Calculated properties

Q: What does r²SCAN give for Si substituting for Ga (10-fold site) in Ga<sub>3</sub>FeSc (Pm-3m, no. 221) (1/18 substitution)?
A: The substitution energy is -0.17 eV.

Task: estimate the BEEF-vdW result for Pd substituting for Rh in Rh<sub>2</sub>MnS<sub>4</sub> (I4<sub>1</sub>/amd, no. 141) (1/8 substitution).
Answer: substitution energy 1.04 eV

Task: estimate the GGA-PBEsol result for Co substituting for Ni in Al<sub>7</sub>Ni (Fm-3m, no. 225) (1/4 substitution).
Answer: substitution energy 0.26 eV

Q: What does TM give for Hg substituting for Tl (6-fold site) in Nb2Tl5S4Cl9 (Immm) (1 in 10) (remark: doubtful: it includes the strain energy of another functional's geometry)?
A: The substitution energy is 1.94 eV.

Task: estimate the GGA-PBEsol result for Po substituting for Se (next to 1 Be) in BeMgSe<sub>2</sub> (Cm, no. 8) (1/24 substitution).
Answer: substitution energy 1.88 eV

Task: estimate the PET-OMat-S+D3(BJ) (machine-learned potential) result for S substituting for Se (site 5 of 6) in W<sub>2</sub>Se<sub>3</sub>Te (P1, no. 1) (1/12 substitution).
Answer: substitution energy -0.56 eV

Q: What does r²SCAN+D3(BJ) give for Ag substituting for Te (site 2 of 5) in Ga7Te10 (R32) (1 in 20) (remark: doubtful)?
A: The substitution energy is 1.98 eV.

Q: What does HSE give for Ga substituting for Cd in Y2CdGe2 (P4/mbm) (1 in 6) (remark: doubtful: it includes the strain energy of another functional's geometry)?
A: The substitution energy is 0.13 eV.

Q: What does SOGGA give for Pb substituting for Bi in BiPd<sub>4</sub>Pt (C2/m, no. 12) (1/6 substitution) (remark: doubtful: it includes the strain energy of another functional's geometry)?
A: The substitution energy is 0.05 eV.

Q: What does r²SCAN give for Hf substituting for Y in Ni<sub>3</sub>AgY<sub>2</sub>Ge<sub>4</sub> (C222, no. 21) (1/6 substitution)?
A: The substitution energy is 1.62 eV.

Task: estimate the GGA-PBEsol result for Nb substituting for vanadium in CoMnVSi (F-43m, no. 216) (1/8 substitution).
Answer: substitution energy 0.60 eV

Task: estimate the SevenNet-0 (machine-learned potential) result for Bi substituting for S (site 4 of 4) in 6R-TaS2 (R3m) (1 in 16) (remark: doubtful: it includes the strain energy of another functional's geometry).
Answer: substitution energy 1.49 eV

Task: estimate the rMS-RPBEl result for Ta substituting for Sc (site 3 of 3) in Sc5Ti3N8 (R-3m) (1 in 10) (remark: doubtful: it includes the strain energy of another functional's geometry).
Answer: substitution energy 1.90 eV

Task: estimate the GGA-PBEsol result for Pt substituting for Pd in Zn<sub>2</sub>PdBa (Cmcm, no. 63) (1/8 substitution).
Answer: substitution energy -0.35 eV

Task: estimate the HSE result for Ag substituting for Hg (site 2 of 2) in Hg<sub>3</sub>BeTe<sub>4</sub> (Amm2, no. 38) (1/12 substitution).
Answer: substitution energy 0.66 eV

Q: What does r²SCAN+rVV10 give for Ni substituting for Al (site 1 of 3) in Al<sub>5</sub>Ag (P-3m1, no. 164) (1/20 substitution)?
A: The substitution energy is -0.77 eV.

Q: What does HSE give for Hg substituting for Au in Au<sub>3</sub>Ni<sub>2</sub>Ti<sub>3</sub> (P-62m, no. 189) (1/9 substitution)?
A: The substitution energy is 0.61 eV.

Task: estimate the r²SCAN result for Te substituting for Se in Ti<sub>3</sub>NSe (Cmcm, no. 63) (1/6 substitution).
Answer: substitution energy 1.59 eV

Task: estimate the HSE result for Cu substituting for Au in AuPtTi<sub>6</sub> (Pm-3, no. 200) (1/4 substitution) (remark: doubtful: it includes the strain energy of another functional's geometry).
Answer: substitution energy 1.49 eV

Q: What does OFR2 give for Au substituting for Cu (site 4 of 4) in Al<sub>4</sub>Cu<sub>4</sub>Mo<sub>3</sub> (Cm, no. 8) (1/12 substitution) (remark: doubtful: it includes the strain energy of another functional's geometry)?
A: The substitution energy is 0.06 eV.

Task: estimate the r²SCAN+rVV10 result for Hf substituting for Nb in Mo<sub>4</sub>Nb (I4/m, no. 87) (1/5 substitution).
Answer: substitution energy 0.05 eV

Task: estimate the OFR2 result for V substituting for Mo (next to 2 Mo, 6 Si and 4 Ta) in TiMo2TaSi4 (Pmm2) (1 in 8) (remark: doubtful: it includes the strain energy of another functional's geometry).
Answer: substitution energy -0.28 eV

Task: estimate the GGA-PBEsol result for Al substituting for Pt (site 1 of 5) in Pt<sub>14</sub>MnNb (P4/mmm, no. 123) (1/28 substitution).
Answer: substitution energy -2.71 eV

Q: What does r²SCAN give for W substituting for Mo in Mo3Zn (Pm-3n) (1 in 24)?
A: The substitution energy is 0.22 eV.

Task: estimate the AM05 result for Sb substituting for Ta in TaMoN (P4/nmm) (1 in 8) (remark: doubtful: it includes the strain energy of another functional's geometry).
Answer: substitution energy 4.79 eV

Task: estimate the r²SCAN result for Ir substituting for Si in davemaoite (CaSiO<sub>3</sub>) (Pm-3m, no. 221) (1/7 substitution) (remark: doubtful).
Answer: substitution energy 8.00 eV

Q: What does GGA-PBEsol give for Cu substituting for Zn in ZnAg<sub>4</sub> (C2/m, no. 12) (1/7 substitution)?
A: The substitution energy is 0.37 eV.

Task: estimate the optB88-vdW result for Cd substituting for In in InSiTe<sub>3</sub> (P-31m, no. 162) (1/6 substitution) (remark: doubtful: it includes the strain energy of another functional's geometry).
Answer: substitution energy 0.49 eV

Task: estimate the r²SCAN result for Cd substituting for Mg (next to 12 Mg) in RuSc<sub>2</sub>Mg<sub>3</sub> (P4/mmm, no. 123) (1/27 substitution).
Answer: substitution energy -0.26 eV

Q: What does PBEsol+D3(BJ) give for Cd substituting for In (6-fold site) in In3S4 (I41/amd) (1 in 12) (remark: doubtful: it includes the strain energy of another functional's geometry)?
A: The substitution energy is -0.48 eV.

Q: What does GGA-PBEsol give for In substituting for Ge (site 4 of 12) in Ge<sub>3</sub>Si (R3m, no. 160) (1/36 substitution) (remark: doubtful: it relaxed to a cell whose proportions differ from the given one's by over 8%)?
A: The substitution energy is 0.84 eV.

Task: estimate the GGA-PBEsol result for Lu substituting for Y in AlYLa<sub>2</sub>O<sub>6</sub> (R-3, no. 148) (1/4 substitution).
Answer: substitution energy -0.10 eV